First-principles data

Crystal, Space group, System, Method, Remark, Result
tetragonal InNaO, "P4/mmm, no. 123", -, GGA-PBE, -, "density ρ 4.858 g/cm3; mean distance to the closest neighbouring atom 2.308 Å; lattice constant a 3.414 Å; lattice parameter c 4.510 Å; ⟨d_NN⟩ (Na site, 2-fold coordination) 2.414 Å"
orthorhombic Na2Si2Se5, "Cmcm, no. 63", -1.5% biaxial strain parallel to (100), GGA-PBEsol, -, theoretical minimum vertical band gap 2.399 eV
orthorhombic BaPbZr2O6, "Pmm2, no. 25", -, GGA-PBEsol, -, lowest zone-center optical phonon frequency (negative if imaginary) 43.34 cm⁻¹
NaSb, P63/mmc, started as wurtzite, LDA, doubtful: it includes the strain energy of another functional's geometry, relative energy vs. the P21/c polymorph 683.7 meV/atom
CdZnTe2, P-4m2, -, PET-OMat-S (machine-learned potential), -, volume per atom 32.8 Å3/atom
rhombohedral Sc2InGa2N5, "R-3m, no. 166", +2.25% biaxial strain parallel to (0001), PET-MAD-S 1.6 (machine-learned potential), -, strain energy 16.45 meV/atom; mean in-plane stress (negative in compression) 10.43 GPa
Mn2Ir3Pt3B2, P4mm, -, MACE-MPA-0 (machine-learned potential), -, elastic constant C44 17.10 GPa
orthorhombic Al4P3As, "Amm2, no. 38", -, LDA, -, conduction-band effective mass 0.30 m0
cubic TbN, "Fm-3m, no. 225", +1.6% axial strain in the [111] direction, GGA-PBE, doubtful, density of states within about 0.2 eV of the Fermi energy 1.030 states/eV per atom; DOS spin polarization near E_F -93.51 %
Cr2WHfN4, P3m1, -, MACE-MPA-0 (machine-learned potential), -, formation enthalpy -0.58 eV/atom
tetrataenite (FeNi), -, -, GGA-PBEsol, -, formation enthalpy -0.05 eV/atom
rhombohedral PdIr, "R-3m, no. 166", -, PW91, -, theoretical energy band gap 0.00 eV
rhombohedral AsI3, "R-3, no. 148", -1% axial strain in the [1-100] direction, LAK, -, directionally averaged hole effective mass (harmonic mean) 1.522 m0
tetragonal Ti3Pt2NiGe3, "I-4m2, no. 119", +2.4% biaxial strain parallel to (001), GW (G0W0@PBEsol), -, theoretical energy band gap 0.84 eV
orthorhombic TiSi, "Cmmm, no. 65", -, LDA, -, volume per atom 13.8 Å3/atom
rhombohedral Li16Ta2N8O, "R-3, no. 148", +1.5% biaxial strain parallel to (0001), GGA-PBE, -, conduction-band effective mass 0.80 m0